DFT results

r²SCAN+D4 gives BiSbTe2Br2 (Pm, monoclinic) (remark: doubtful: it includes the strain energy of another functional's geometry) a formation energy referenced to the P21/m phases of SbTeBr and BiTeBr of -0.644 meV atom⁻¹.